Simulation summary

r2SCAN+rVV10 on rev-vdW-DF2 geometries gives an ordered monolayer of the phosphonic acid C4H11O3P (R-PO(OH)2 → RPO3H* + H*, R = butyl, H* on a surface anion) on uncovered (110) surface of TiO₂ with the rutile structure (3.49 molecules/nm², 2 per cell) (remark: this kind of calculation missed its lab check; sensitive to the slab's thickness; such changes were mostly too negative; protons moved, so the layer isn't quite the equation's product) a change in work function after coating, taken as the vacuum-level step with band bending neglected of -1.45 eV.

BEEF-vdW on rev-vdW-DF2 geometries gives an ordered monolayer of the silanetriol C10H7F17O3Si (O-H* + R-Si(OH)3 → O-Si(OH)2R* + H2O, R = 1H,1H,2H,2H-perfluorodecyl) on fully OH-capped 4H-SiC(0001) surface, one OH per topmost Si (2.44 molecules/nm², 1 per cell) (remark: this kind of calculation missed its lab check; on the hexagonally stacked one of this polytype's two terraces; such changes were mostly too negative; the silanes aren't cross-linked; the uncoated slab has two close forms, which differ in work function) a change in work function after coating, taken as the vacuum-level step with band bending neglected of 0.29 eV.

BEEF-vdW on rev-vdW-DF2 geometries predicts that an ordered monolayer of the phosphonic acid C4H11O3P (R-PO(OH)2 → RPO3H* + ½ H2, R = butyl) on clean ZrN(100) surface (3.18 molecules/nm², 1 per cell) (remark: this kind of calculation missed its lab check; such changes were mostly too negative) has a coating-induced work function change of 0.28 eV.

optB88-vdW on rev-vdW-DF2 geometries gives an ordered monolayer of the phosphonic acid C7H9O3P (R-PO(OH)2 → RPO3H* + H*, R = benzyl, H* on a surface anion) on clean AlN(101̄0) surface (2.59 molecules/nm², 2 per cell) (remark: this kind of calculation missed its lab check; such changes were mostly too negative; protons moved, so the layer isn't quite the equation's product) a change in work function after coating, taken as the vacuum-level step with band bending neglected of 0.46 eV.

rev-vdW-DF2 gives an ordered monolayer of the phosphonic acid C8H19O3P (R-PO(OH)2 → RPO3H* + H*, R = octyl, H* on a surface anion) on bare GaN(10-10) (3.04 molecules per nm², 1 per cell) (remark: this kind of calculation missed its lab check; such changes were mostly too negative; protons moved, so the layer isn't quite the equation's product) a change in work function after coating, taken as the vacuum-level step with band bending neglected of 0.48 eV.

optB88-vdW on rev-vdW-DF2 geometries gives an ordered monolayer of the silanetriol C6H3F5O3Si (O-H* + R-Si(OH)3 → O-Si(OH)2R* + H2O, R = pentafluorophenyl) on OH-covered (0001) face of α-Al₂O₃ bearing 15.3 bridging OH groups per square nanometre (3.41 molecules/nm², 2 per cell) (remark: this kind of calculation missed its lab check; such changes were mostly too negative; the silanes aren't cross-linked) a change in work function after coating, taken as the vacuum-level step with band bending neglected of 1.85 eV.

r2SCAN+rVV10 on rev-vdW-DF2 geometries gives an ordered monolayer of the thiol C11H24S (R-SH → RS* + ½ H2, R = undecyl) on bare Ta(110) substrate (3.72 molecules/nm², 2 per cell) (remark: this kind of calculation missed its lab check; such changes were mostly too negative) a coating-induced work function change of -2.23 eV.

BEEF-vdW on rev-vdW-DF2 geometries predicts that an ordered monolayer of the alcohol C18H38O (R-OH → RO* + H*, R = octadecyl, H* on a surface anion) on uncovered (110) surface of GeO₂ with the rutile structure (2.8 molecules/nm², 1 per cell) (remark: this kind of calculation missed its lab check; sensitive to the slab's thickness; such changes were mostly too negative) has a change in work function after coating, taken as the vacuum-level step with band bending neglected of -1.42 eV.